ZrSnSi2O8 (No. 8) by PBE (remark: doubtful: the cell and its end members may not have kept one structure) → energy of mixing from ZrSi3O8 and ZrSn3O8 in the Fmm2 structure -7.546 meV/atom